DFT results

reaction Co(cyclo[CCHCHCHCH])(Cp)* → Co(Cp)* + cyclo[CCHCHCHCH]* on Al/Co-terminated CoAl(110)
functional: harmonic transition-state theory on RPBE//rev-vdW-DF2
remark: may include the slab's own magnetism; the program warned about an electronic state
decadic logarithm of the forward rate coefficient in s⁻¹ at 200 °C: 3.2
decadic logarithm of the forward rate coefficient in s⁻¹ at 300 °C: 5.0
decadic logarithm of the forward rate coefficient in s⁻¹ at 400 °C: 6.2
log10(k_rev/s⁻¹) at 300 °C, per site at unit coverages: 7.2

the reaction Ta(N(CH3)2)(NH2)* → Ta(HN(CH3)2)(NH)* on N-terminated ε-TaN(10-11)
functional: harmonic transition-state theory on RPBE//rev-vdW-DF2
decadic logarithm of the forward rate coefficient in s⁻¹ at 200 °C: -1.0
decadic logarithm of the forward rate coefficient in s⁻¹ at 300 °C: 1.6
decadic logarithm of the forward rate coefficient in s⁻¹ at 400 °C: 3.4
log10 kr (s⁻¹) for the reverse reaction at 300 °C: 2.9